Calculated properties

A zirconium-on-aluminum antisite in AlZr [#63] was studied in r2SCAN + dilute-defect thermodynamics with r2SCAN vibrations (remark: not checked against measurements; uses lower magnetic states in which it wasn't relaxed), where its log10 of the equilibrium defect concentration per lattice site at 400 °C in the stoichiometric crystal equals -10.0, its log₁₀ of the thermal-equilibrium defect concentration per lattice site at 400 °C for an 0.2 at.% Al excess equals -17.3 and its log₁₀ of the thermal-equilibrium defect concentration per lattice site at 400 °C for an 0.2 at.% Zr excess equals -2.7.

Within RPBE + dilute-defect thermodynamics with r2SCAN vibrations, an aluminum-on-zirconium antisite in Al3Zr4 [#191] (site of multiplicity 2 and symmetry -6m2) (remark: not checked against measurements) is found to have a log10 of the equilibrium defect concentration per lattice site at 400 °C in the stoichiometric crystal of -9.7, a log₁₀ of the thermal-equilibrium defect concentration per lattice site at 400 °C for an 0.2 at.% Al excess of -2.8 and a log₁₀ of the thermal-equilibrium defect concentration per lattice site at 400 °C for an 0.2 at.% Zr excess of -16.7.

A hafnium-on-aluminum antisite in AlHf [#63] was studied in RPBE + dilute-defect thermodynamics with r2SCAN vibrations (remark: not checked against measurements), where its log10 of the equilibrium defect concentration per lattice site at 400 °C in the stoichiometric crystal equals -8.5, its log₁₀ of the thermal-equilibrium defect concentration per lattice site at 400 °C for an 0.2 at.% Al excess equals -14.2 and its log₁₀ of the thermal-equilibrium defect concentration per lattice site at 400 °C for an 0.2 at.% Hf excess equals -2.7.

Within RPBE + dilute-defect thermodynamics with r2SCAN vibrations, Li on Al's site in Al3Li [Pm-3m] (remark: not checked against measurements) is found to have a log10 of the equilibrium defect concentration per lattice site at 400 °C in the stoichiometric crystal of -2.1, a log₁₀ of the thermal-equilibrium defect concentration per lattice site at 400 °C for an 0.2 at.% Al excess of -2.1 and a log₁₀ of the thermal-equilibrium defect concentration per lattice site at 400 °C for an 0.2 at.% Li excess of -2.0.

A silicon-on-tungsten antisite in W5Si3 [#140] (site of multiplicity 4 and symmetry -42m) was studied in RPBE + dilute-defect thermodynamics with r2SCAN vibrations (remark: not checked against measurements), where its log10 of the equilibrium defect concentration per lattice site at 400 °C in the stoichiometric crystal equals -9.1, its log₁₀ of the thermal-equilibrium defect concentration per lattice site at 400 °C for an 0.2 at.% Si excess equals -5.7 and its log₁₀ of the thermal-equilibrium defect concentration per lattice site at 400 °C for an 0.2 at.% W excess equals -10.4.

A nickel-on-aluminum antisite in Al3Ni2 [#164] (site of multiplicity 1 and symmetry -3m.) was studied in PBEsol + dilute-defect thermodynamics with r2SCAN vibrations (remark: not checked against measurements), where its log10 of the equilibrium defect concentration per lattice site at 400 °C in the stoichiometric crystal equals -20.2, its log₁₀ of the thermal-equilibrium defect concentration per lattice site at 400 °C for an 0.2 at.% Al excess equals -21.8 and its log₁₀ of the thermal-equilibrium defect concentration per lattice site at 400 °C for an 0.2 at.% Ni excess equals -17.8.

Within PBEsol + dilute-defect thermodynamics with r2SCAN vibrations, the silicon vacancy in HfSi2 [#63] (site of multiplicity 4 and symmetry m2m, lowest such form found) (remark: the same calculation in r2SCAN missed its lab check on diffusion in compounds) is found to have a log10 of the equilibrium defect concentration per lattice site at 400 °C in the stoichiometric crystal of -6.7, a log₁₀ of the thermal-equilibrium defect concentration per lattice site at 400 °C for an 0.2 at.% Hf excess of -2.2 and a log₁₀ of the thermal-equilibrium defect concentration per lattice site at 400 °C for an 0.2 at.% Si excess of -8.9.

A silicon-on-zirconium antisite in ZrSi2 [#63] was studied in PBEsol + dilute-defect thermodynamics with r2SCAN vibrations (remark: not checked against measurements), where its log10 of the equilibrium defect concentration per lattice site at 400 °C in the stoichiometric crystal equals -12.4, its log₁₀ of the thermal-equilibrium defect concentration per lattice site at 400 °C for an 0.2 at.% Si excess equals -2.8 and its log₁₀ of the thermal-equilibrium defect concentration per lattice site at 400 °C for an 0.2 at.% Zr excess equals -33.2.

Within PBEsol + dilute-defect thermodynamics with r2SCAN vibrations, a nickel interstitial in NiSi2 [#225] (in an open site, not as a dumbbell, lowest such form found) (remark: not checked against measurements; which defect holds an off-stoichiometry is unsure) is found to have a log10 of the equilibrium defect concentration per lattice site at 400 °C in the stoichiometric crystal of -12.8, a log₁₀ of the thermal-equilibrium defect concentration per lattice site at 400 °C for an 0.2 at.% Ni excess of -10.7 and a log₁₀ of the thermal-equilibrium defect concentration per lattice site at 400 °C for an 0.2 at.% Si excess of -15.8.

Within RPBE + dilute-defect thermodynamics with r2SCAN vibrations, an aluminum-on-gold antisite in Al2Au [#225] (remark: not checked against measurements) is found to have a log10 of the equilibrium defect concentration per lattice site at 400 °C in the stoichiometric crystal of -8.2, a log₁₀ of the thermal-equilibrium defect concentration per lattice site at 400 °C for an 0.2 at.% Al excess of -2.7 and a log₁₀ of the thermal-equilibrium defect concentration per lattice site at 400 °C for an 0.2 at.% Au excess of -13.8.

A vanadium-on-aluminum antisite in VAl3 [#139] (site of multiplicity 4 and symmetry -4m2, D022 structure) was studied in RPBE + dilute-defect thermodynamics with r2SCAN vibrations (remark: not checked against measurements), where its log10 of the equilibrium defect concentration per lattice site at 400 °C in the stoichiometric crystal equals -10.1, its log₁₀ of the thermal-equilibrium defect concentration per lattice site at 400 °C for an 0.2 at.% Al excess equals -17.7 and its log₁₀ of the thermal-equilibrium defect concentration per lattice site at 400 °C for an 0.2 at.% V excess equals -4.5.

Within r2SCAN + dilute-defect thermodynamics with r2SCAN vibrations, Al vacancy in ScAl [Pm-3m] (remark: this method missed its lab check on diffusion in compounds) is found to have a log10 of the equilibrium defect concentration per lattice site at 400 °C in the stoichiometric crystal of -7.3, a log₁₀ of the thermal-equilibrium defect concentration per lattice site at 400 °C for an 0.2 at.% Al excess of -9.1 and a log₁₀ of the thermal-equilibrium defect concentration per lattice site at 400 °C for an 0.2 at.% Sc excess of -5.6.